Q: What does r2SCAN meta-GGA give for a (100)-oriented Zr<sub>3</sub>PbO<sub>7</sub> surface in P2<sub>1</sub>/m, No. 11 (O-terminated, with ZrO beneath, from the bulk band edges)?
A: The electron affinity is 2.4 eV.

Task: estimate the HSE06 hybrid DFT result for a (0001)-oriented PtNiO<sub>3</sub> surface in R-3, No. 148 (Ni-terminated, with 3 O beneath, from the bulk band edges).
Answer: electron affinity 2.8 eV

Q: What does r2SCAN meta-GGA give for a (10-14)-oriented Be<sub>2</sub>BO<sub>3</sub>F surface in R-3c, No. 167 (O-terminated, with Be beneath, from the bulk band edges)?
A: The electron affinity is 1.7 eV.

Q: What does r2SCAN meta-GGA give for a (100)-oriented A-site-ordered perovskite Mn<sub>4</sub>Cu<sub>3</sub>CaO<sub>12</sub> surface (terminated by 2 O, with 2 O and 4 Mn beneath, from the bulk band edges)?
A: The electron affinity is 6.0 eV.

Q: What does r2SCAN meta-GGA give for the (001) surface of IrP2 in P21/c (ending in P over P and Ir, from the bulk band edges)?
A: The electron affinity is 4.7 eV.

Task: estimate the HSE06 hybrid DFT result for a (111)-oriented half-Heusler NiTbSb surface (Tb-terminated, with Ni beneath, from the bulk band edges) (remark: 4f levels left out).
Answer: electron affinity 2.7 eV

Q: What does r2SCAN meta-GGA give for a (110)-oriented half-Heusler PtGdSb surface (PtGdSb-terminated, with PtGdSb beneath, from the bulk band edges)?
A: The electron affinity is 3.3 eV.

Task: estimate the r²SCAN+U result for a (100)-oriented Ca<sub>2</sub>MnAl<sub>2</sub>Si<sub>3</sub>O<sub>13</sub>H surface in P2<sub>1</sub>/m, No. 11 (Ca-terminated, with O, O and O beneath, from the bulk band edges).
Answer: electron affinity 3.4 eV

Task: estimate the HSE06 hybrid DFT result for a (21-30)-oriented NiSrO<sub>3</sub> surface in P6<sub>3</sub>mc, No. 186 (O-terminated, with O, Sr and O beneath, from the bulk band edges).
Answer: electron affinity 3.8 eV

Task: estimate the r2SCAN meta-GGA result for a (101)-oriented melilite-type Be<sub>2</sub>Y<sub>2</sub>GeO<sub>7</sub> surface (terminated by BeO (out of BeO<sub>2</sub>), with O (out of BeO<sub>2</sub>) and YO beneath, from the bulk band edges).
Answer: electron affinity 2.0 eV

Task: estimate the HSE06 hybrid DFT result for a (010)-oriented C<sub>8</sub>H<sub>7</sub>CoN<sub>3</sub>O<sub>2</sub>S<sub>2</sub> surface in P-1, No. 2 (terminated by H (out of HN), with H, S, a half layer of C, H (out of CH<sub>2</sub>), CHO (out of C<sub>3</sub>HO), 2 C (out of C<sub>3</sub>HO), N, CH (out of CH<sub>2</sub>), a half layer of C, H, N (out of HN) and CS beneath, from the bulk band edges).
Answer: electron affinity 3.1 eV

Task: estimate the HSE06 hybrid DFT result for a (01-12)-oriented dolomite-type CaCoC<sub>2</sub>O<sub>6</sub> surface (terminated by a half layer of O, with C, O, a half layer of O and CaCo beneath, from the bulk band edges).
Answer: electron affinity 3.0 eV